Calculated properties

Crystal & Case & Method & Remark & Result \\
\hline
loss of the CH3C(CH2)C(CH2)CH2 ligand from Ru(CH3C(CH2)C(CH2)CH2)* to give Ru* + CH3C(CH2)C(CH2)CH2* on the Al termination of RuAl(100) & - & rev-vdW-DF2 & DFT didn't follow the whole path & Ru-C distance in the transition state (breaking bond) 2.08 Å; magnitude of the transition state's imaginary frequency (rigid slab) 55 cm-1; net Bader charge on the adsorbate in the transition state -1.96 e; zero-point correction to the forward barrier -0.02 eV \\
the reaction Ru(dmbd)(CO)3* → Ru(CO)3* + dmbd* on Ru(0001) precovered with 7.5 H per nm² & 1.59 nm² cell, dmbd: 2,3-dimethylbutadiene & rev-vdW-DF2 & DFT didn't follow the whole path & Ru-C distance in the transition state (breaking bond) 2.16 Å; magnitude of the transition state's imaginary frequency (rigid slab) 80 cm-1; net Bader charge on the adsorbate in the transition state -1.38 e; zero-point correction to the forward barrier -0.07 eV \\
the reaction Ru(EtCp)* + H* → Ru* + EtCpH* on Ru/Si-terminated CsCl-type RuSi(110) & EtCpH: 1-ethylcyclopentadiene & rev-vdW-DF2 & the saddle has no imaginary mode on a rigid slab; close to its periodic image, so may depend on the cell's size; the saddle is only one stage's, and another may be higher; the barrier may be too low, as DFT didn't follow the whole path; DFT didn't follow the whole path & Ru-C distance in the transition state (breaking bond) 3.38 Å; C-H distance in the transition state (forming bond) 1.10 Å; net Bader charge on the adsorbate in the transition state -1.45 e; zero-point correction to the forward barrier 0.06 eV \\